Simulation summary

Q: What does PBEsol give for BaPtTeS6 in P312?
A: The volume is 25.8 Å^3/atom.

Q: What does r²SCAN give for orthorhombic potassium mercury fluoride KHg₂F₅ in Immm?
A: The volume is 15.5 Å^3/atom.

Q: What does PBEsol give for rhombohedral Fe₂Co₂Ni intermetallic in R3m?
A: The largest local spin magnetic moment μ_spin is 2.405 Bohr magnetons.

Q: What does rev-vdW-DF2 give for WOBr4 in I4 (-1.5% biaxial strain in the (001) plane)?
A: The electron effective mass is 0.80 mₑ.

Task: estimate the optB88-vdW result for monoclinic Al3 In2 P2 Sb3 in Cm.
Answer: mh* (harmonic average over directions) 0.156 mₑ

Q: What does AM05 give for Ba6Bi3Se2 in I4/mmm?
A: The N(E) within ~0.4 eV of EF is 0.374 states/eV per atom.

Task: estimate the PBEsol result for orthorhombic Co₂PtNi intermetallic in Pmmm.
Answer: mass density 13.16 g cm⁻³, mean nearest-neighbour (NN) spacing 2.430 Å, a-axis length 2.580 Å, b 3.582 Å, unit-cell edge length c 5.077 Å and average of the 12 shortest interatomic distances from the Ni site 2.519 Å

Task: estimate the LDA result for tetragonal Fe₆CoPt₂Ni intermetallic in P4mm.
Answer: N(E) within ~0.2 eV of EF 0.907 states/eV per atom, near-EF spin polarization -40.79 % and largest local spin magnetic moment μ_spin 2.852 Bohr magnetons

Task: estimate the LDA result for rhombohedral silver holmium oxide AgHoO₂ in R3̄m (remark: not the ground state).
Answer: magnetic moment per atom 1.00 μ_B/atom

Q: What does HSE06 give for hexagonal vanadium(IV) telluride (VTe₂) in P6̄m2 (fixed MoTe₂ cell)?
A: The largest local spin magnetic moment μ_spin is 1.436 Bohr magnetons.

Task: estimate the WC result for rhombohedral YNiAl₄Sn₂ intermetallic in R3̄m.
Answer: N(E) within ~0.2 eV of EF 0.223 states/eV per atom

Task: estimate the PBEsol result for trigonal Ni₂Cu intermetallic in P3̄m1 (ε_biax = -1.5% in the (0001) plane).
Answer: volume 10.4 Å^3/atom